Simulation summary

Calculations on a P vacancy defect in monoclinic Sr3Ga2P4 in C2/c (at (0.16, 0.08, 0.58), Wyckoff 8f) with r²SCAN with HSE06 band edges (remark: further charges may be stable) yield a (0/-) thermodynamic transition level above the valence band edge of 1.03 eV and a (0/-) thermodynamic transition level below the conduction band edge of 0.75 eV.

Calculations on a Cl interstitial in orthorhombic BaCl2·H2O in Pnma with HSE06 yield a (+/-) thermodynamic transition level above the valence band edge of 1.94 eV and a (+/-) thermodynamic transition level below the conduction band edge of 4.68 eV.

Calculations on interstitial Sb in NbSbO4 in Pna21 with HSE06 yield a (5+/3+) thermodynamic transition level above the valence band edge of 1.41 eV, a (5+/3+) thermodynamic transition level below the conduction band edge of 2.31 eV, a (3+/+) thermodynamic transition level above the valence band edge of 3.06 eV and a (3+/+) thermodynamic transition level below the conduction band edge of 0.66 eV.

With r²SCAN with HSE06 band edges, we obtain for Tm on Hf's site in Hf2(CN2)N2 in P-3m1 (remark: further charges may be stable; 4f levels left out) a (+/-) thermodynamic transition level above the valence band edge of 0.39 eV and a (+/-) thermodynamic transition level below the conduction band edge of 3.16 eV.

Calculations on Ba vacancy in Ba3Sb2S7 in C2/c (site 8f at 0.13 0.26 0.44) with r²SCAN+rVV10 with HSE06 band edges (remark: further charges may be stable) yield a (0/2-) thermodynamic transition level above the valence band edge of 1.17 eV and a (0/2-) thermodynamic transition level below the conduction band edge of 1.61 eV.

With r²SCAN+rVV10 with HSE06 band edges, we obtain for a La substitutional on W in 2H-tungsten(IV) selenide (remark: further charges may be stable) a (0/-) thermodynamic transition level above the valence band edge of 0.42 eV, a (0/-) thermodynamic transition level below the conduction band edge of 1.08 eV, a (-/2-) thermodynamic transition level above the valence band edge of 0.83 eV and a (-/2-) thermodynamic transition level below the conduction band edge of 0.67 eV.

With HSE06, we obtain for an O vacancy defect in layered perovskite lanthanum dititanate in P2_1 (2a (0.4, 0.76, 0.06)) (remark: further charges may be stable) a (2+/+) thermodynamic transition level above the valence band edge of 3.67 eV, a (2+/+) thermodynamic transition level below the conduction band edge of 0.90 eV, a (+/0) thermodynamic transition level above the valence band edge of 4.32 eV and a (+/0) thermodynamic transition level below the conduction band edge of 0.24 eV.

Calculations on Sb vacancy in Zn2Si2SbAs3 in C2 with r²SCAN with HSE06 band edges (remark: further charges may be stable) yield a (0/-) thermodynamic transition level above the valence band edge of 0.37 eV and a (0/-) thermodynamic transition level below the conduction band edge of 1.01 eV.